Simulation summary

TPSS gives InTe in I4/mcm, tetragonal a calculated energy separation between the highest filled and lowest empty states of 0.000 eV. LDA predicts that a neutral P vacancy (next to 1 Al, 2 Ga and 1 In) in InGaAlP3 in Cm (under +1.6% of biaxial strain in the (100) plane (on the ordered crystal's own axes), 36-atom cell) has a calculated energy separation between the highest filled and lowest empty states of 0.000 eV. PBE gives a sulfur dopant on a nitrogen site (next to 3 La and 3 Y) in LaY$_2$N$_3$ in P-3m1, trigonal (1 out of 12) a calculated energy separation between the highest filled and lowest empty states of 0.000 eV. optB88-vdW gives an antimony dopant on a cadmium site in ordered Cd$_{0.5}$Zn$_{0.5}$S in P3m1, trigonal (doped with 25% antimony) a calculated energy separation between the highest filled and lowest empty states of 0.000 eV. LDA predicts that a neutral missing tungsten atom (next to 6 Se) in WSSe in P-6m2, hexagonal (24-atom supercell) has a calculated energy separation between the highest filled and lowest empty states of 0.000 eV. B3LYP gives Zr substituting for Sc in NaScO2 in I41/amd (1 in 8) a calculated energy separation between the highest filled and lowest empty states of 0.000 eV. LDA predicts that ordered Cd$_{0.5}$Hg$_{0.25}$Zn$_{0.25}$Te in P3m1, trigonal has a calculated energy separation between the highest filled and lowest empty states of 0.127 eV. PBEsol predicts that an indium dopant on a germanium site (site 2 of 7) in ordered Ge$_{0.875}$Si$_{0.125}$ in P3m1, trigonal (1 out of 28) has a calculated energy separation between the highest filled and lowest empty states of 0.000 eV. PBEsol gives ordered Sn$_{0.1}$Si$_{0.4}$Ge$_{0.5}$ in Cm, monoclinic a calculated energy separation between the highest filled and lowest empty states of 0.188 eV. PBE+D3(BJ) predicts that Sb$_2$STe$_2$ in P3m1, trigonal has a calculated energy separation between the highest filled and lowest empty states of 0.000 eV. r2SCAN+D3(BJ) gives a neutral In interstitial in In4PAs3 in Cmm2 (32-atom cell) a calculated energy separation between the highest filled and lowest empty states of 0.000 eV. PBE predicts that a molybdenum dopant on a tantalum site (7-fold site) in TaNbO$_5$ in Pmm2, orthorhombic (1 out of 4) has a calculated energy separation between the highest filled and lowest empty states of 0.000 eV. HSE06@PBE gives a tellurium dopant on a selenium site (site 3 of 3) in ordered WS$_{0.5}$Se$_{1.5}$ in P-6m2, hexagonal (1 out of 18) a calculated energy separation between the highest filled and lowest empty states of 0.953 eV. revPBE gives a neutral missing gallium atom (next to 1 P and 3 Sb) in ordered GaP$_{0.5}$Sb$_{0.5}$ in R3m, rhombohedral (32-atom supercell) a calculated energy separation between the highest filled and lowest empty states of 0.000 eV. PBEsol+D3(BJ) gives a zinc dopant on an indium site (next to 2 As and 2 Sb) in In$_3$AsSb$_2$ in Imm2, orthorhombic (doped with 16.7% zinc) a calculated energy separation between the highest filled and lowest empty states of 0.000 eV. GFN1-xTB (tight binding) gives neutral interstitial germanium in GeSi$_{11}$ in P3m1, trigonal (36-atom supercell) a calculated energy separation between the highest filled and lowest empty states of 0.000 eV.